DFT results

Task: estimate the GGA-PBEsol result for AlGaSb₂ in P3m1, trigonal.
Answer: C33 113.0 GPa, C44 23.27 GPa, isotropic Poisson ratio (VRH) 0.265, empirically estimated Vickers hardness 4.450 GPa, longitudinal sound speed in the polycrystalline material 4.334 km s⁻¹ and transverse wave speed cT in a polycrystalline solid 2.449 km s⁻¹
In the lab, Al0.5Ga0.5Sb (alloy, F-43m) shows a Knoop hardness of 335 kgf/mm² (polycrystal).

Q: What does LDA+U give for SnCuO₂ in P4mm, tetragonal (remark: doubtful)?
A: The density of states within about 0.2 eV of the Fermi energy is 0.386 states/eV per atom.

Task: estimate the SCAN result for Pb3SnTi2O9 in P4/mmm.
Answer: calculated lowest direct band-gap energy E_dir 2.185 eV

Task: estimate the PET-MAD-S 1.6 (machine-learned potential) result for MoW₃O₁₂ in Amm2, orthorhombic (-1% uniaxial strain along [100]).
Answer: elastic strain energy 0.849 meV atom⁻¹ and stress along the uniaxial loading direction (positive for tension) -2.017 GPa

Task: estimate the SevenNet-0 (machine-learned potential) result for Sn₃S₂Se in C2/m, monoclinic (C2/m order).
Answer: mean atomic volume 26.2 Å^3/atom

Task: estimate the GGA-PBE result for TaHfSi in Pnma, orthorhombic (on the lattice of HfMoSi).
Answer: density of states within about 0.4 eV of the Fermi energy 0.498 states/eV per atom

Task: estimate the GGA-PBEsol result for Ni₂Pt₃MnCr₂ in Cmmm, orthorhombic (remark: not the ground state; doubtful).
Answer: density of states within about 0.2 eV of the Fermi energy 1.246 states/eV per atom and highest spin magnetic moment among all atomic sites 2.971 μB

Q: What does PBEsol+U give for TaCrO₄ in Cmmm, orthorhombic (-2% biaxial strain in the (001) plane)?
A: The net magnetization is 0.50 μB per atom.

Task: estimate the PET-MAD-S 1.6 (machine-learned potential) result for SnGeTe2 in R3m (-2% biaxial strain in the (0001) plane).
Answer: elastic strain energy 4.322 meV atom⁻¹ and mean in-plane stress σ∥ (positive = tensile) -1.114 GPa

Task: estimate the r²SCAN result for NbCrN2 in P4/mmm (+3% uniaxial strain along [100]).
Answer: net magnetization 0.65 μB per atom

Q: What does r²SCAN give for MoW₂Nb in Pm, monoclinic (at 4 GPa)?
A: The distance from Mo to its farthest first-shell neighbor is 2.778 Å and the volume strain εV is -1.422 %.

Task: estimate the PBE+D3 result for rhombohedral InSe (+2% uniaxial strain along [11-20]).
Answer: elastic strain energy 1.865 meV atom⁻¹ and stress along the uniaxial loading direction (positive for tension) 0.980 GPa

Task: estimate the GGA-PBEsol result for Ga₄Mn in Im3̄m, cubic (+3.6% biaxial strain in the (001) plane, other dimensions held).
Answer: mean nearest-neighbour distance 2.447 Å, minimum distance from Mn to its nearest neighbors 2.447 Å and distance from Mn to its farthest first-shell neighbor 2.447 Å

Q: What does GFN1-xTB (tight binding) give for Al₄PAs₃ in Cm, monoclinic (Cm order with 46% unlike pairs)?
A: The E_rel (reference: Cm ordering, 42% unlike pairs) is -0.392 meV atom⁻¹.

Q: What does PET-OMat-S (machine-learned potential) give for V₂SiGe₃ in Amm2, orthorhombic?
A: The E_f is -0.15 eV per atom.

Task: estimate the r²SCAN result for Ti3Mo3Al2C4 in P-3m1.
Answer: E_f -0.61 eV per atom